Computed values

Calculations on an atomically thin sheet of ordered W0.5Mo0.5S2 with GFN1-xTB (tight binding) yield a calculated band gap E_g of 0.00 eV.